DFT results

Experiment gives bulk MgTe (β, wurtzite, P63mc) a band gap of 3.49 eV (direct). r2SCAN predicts that a (11$\bar{2}$0)-oriented wurtzite magnesium telluride surface (6.9 Å thick layer) has a calculated band gap of 3.28 eV. PBEsol predicts that the (11-20) surface of KNaF2 (space group R-3m) (3.5 Å film) has a calculated band gap of 5.04 eV. HSE06@PBE gives a sheet of Bi4SSeTe4 (space group C2/m) (1 layer) a calculated band gap of 1.44 eV. PBEsol gives a (100)-oriented Co$_2$InSb surface (space group C2/m) (18.1 Å thick layer) a calculated band gap of 0.00 eV. HSE06@PBE gives ZrSnHf$_4$O$_{12}$ (space group I222) a calculated band gap of 5.59 eV. Experimentally, RbCl (NaCl type, Fm-3m) has a band gap of 8.2 eV. vdW-DF-cx predicts that RbCl (space group Pm-3m) has a calculated band gap of 5.37 eV. When bulk AgO4I (I41/a) is measured, the optical gap is 1.69 eV (powder, direct, UV-vis diffuse reflectance). HSE06@PBE gives a (110)-oriented AgO$_4$I surface (space group I$\bar{4}$2m) (14.7 Å thick layer) a calculated band gap of 1.97 eV. PBE predicts that a (010)-oriented ordered Hf$_{0.5}$Zr$_{0.5}$Si surface (space group P2$_1$/m) (5.7 Å thick layer) has a calculated band gap of 0.00 eV.